First-principles data

[r²SCAN] Ta3 W1 (Cmmm): field gradient Vzz (W) = -7.10 ×10²¹ V/m², field gradient's asymmetry (W) = 0.42